| crystal | case | theory | remark | result |
|---|---|---|---|---|
| otherwise hydrogen-covered silicon (110) face | band of the antisymmetric B-H stretch of BH2 bonded to Si (one mode per cell) at the reacting site after the step BH3(g) → BH2* + H* (at two bonded surface atoms (bare Si and bare Si)), lateral cell size 1.3 nm² | r2SCAN+rVV10 | the product may have lower forms | wave number (harmonic) 2663 cm⁻¹; anharmonic frequency (Morse estimate) 2564 cm⁻¹; harmonic vibrational frequency upon H-to-D isotopic substitution 1989 cm⁻¹ |
| α-cristobalite SiO$_2$(101) with a surface NH$_2$ density of 4.9 nm⁻² | band of the antisymmetric N-H stretch of hydrogen-bonded NH2 bonded to Si (one mode per cell) at the reacting site after the step N-H* + Hf(NEtMe)4 → N-Hf(NEtMe)3* + HNEtMe, lateral cell size 1.6 nm² | r2SCAN+rVV10 | such values missed their lab check in r2SCAN+rVV10; one of several forms of this termination; the product may have lower forms | wave number (harmonic) 3522 cm⁻¹; harmonic vibrational frequency upon H-to-D isotopic substitution 2602 cm⁻¹ |